{"formula": "Cu2NiRh", "sg": "I-4m2", "xc": "HSE06 hybrid DFT", "magnetic moment per atom [Bohr magnetons per atom]": 0.29}
{"formula": "RhPt4Al5", "sg": "P4/m", "case": "(101) surface, 5.6 Å film", "xc": "r²SCAN+SOC", "remark": "doubtful: it includes the strain energy of another functional's geometry", "specific surface energy [J/m²]": 1.58}